We ran HSE06 on r²SCAN geometries on a Ga atom (bonded to 4 O; 3.99 Å from the defect) at interstitial H (charge -1; as a hydroxyl; nearest metals Zn at 2.4 Å, Ga at 2.5 Å, In at 2.5 Å, In at 2.8 Å and Ga at 3.2 Å) in InGaZnO4 in a low-density amorphous state at 5.53 g/cm³ (remark: such values missed their lab check; a learned potential made the glass; metals trap two of the electrons, and in HSE06 such forms are almost never as stable as charge +1; includes a lasting rearrangement of the glass) and found that its C_Q(⁷¹Ga) is -24.0 MHz.